Calculated properties

formula & case & theory & remark & result \\
\hline
sinoite (Si$_{2}$N$_{2}$O) & Sb incorporated on the Si sublattice, net spin 1 μB at charge -2 and 0 μB at charge -3, in a metastable form at charge -2 & DD-r2SCAN & one charge is never the lowest (negative U); the same atoms are lower as another defect & (-2/-3) thermodynamic transition level above the valence band edge 6.22 eV; (-2/-3) thermodynamic transition level below the conduction band edge 1.83 eV \\
amorphous In-Zn oxide (In:Zn = 1:5) & Zn atom (bonded to 4 O at 1.93 to 2.06 Å), defect-free, quenched sample 5 & LAK on r2SCAN geometries & such values missed their lab check; a learned potential made the glass & ⁶⁷Zn C_Q -19.0 MHz \\
bare rutile TiO2(110) & ordered monolayer of the carboxylic acid C11H5F17O2 (R-COOH → RCOO* + H*, R = 1H,1H,2H,2H-perfluorodecyl, H* on a surface anion), 2.61 molecules per nm², 1 per cell & optB88-vdW on rev-vdW-DF2 geometries & not checked against measurements; sensitive to the slab's thickness & average reaction energy per adsorbate (uncoated surface and gas as reference, negative = favourable) -3.01 eV \\
hydrolysis of Si(CH$_{2}$CH$_{2}$CF$_{3}$)(CH$_{3}$)$_{2}$-OSiH$_{3}$ at the Si-O bond by H2O with H$_{3}$PO$_{4}$ as helper, in water (cluster model of a silylated oxide or low-k film) & 3 further explicit waters, etchant at 1 mol/L, direct path with no adduct & PBE0-D3(BJ)/SMD//B3LYP-D4 & this method missed its lab check & Gibbs free energy of activation ΔG‡ at 25 °C for the greatest climb from the reactants or any previously reached minimum 105.8 kJ mol⁻¹; log10 of the reaction rate per bond in 1/s from the Eyring equation at 25 °C with 1 M etchant -5.7 \\